Simulation summary

4H-silicon carbide in P6₃mc, Ti in an interstitial position, 4H polytype, charge +3, spin 1/2, about Cs symmetry, nucleus: C with 4 Si at 1.84 to 1.89 Å, 3.92 Å from the atom with the most spin; PBEsol on HSE06 geometries (remark: a mean over unlike nuclei or directions); ¹³C Fermi contact term a: 12.2 MHz; anisotropic ¹³C HFC A_aniso (A∥ = A_iso + 2A_aniso): 1.32 MHz; N↑ − N↓ in the atom's Voronoi cell: 0.011 electrons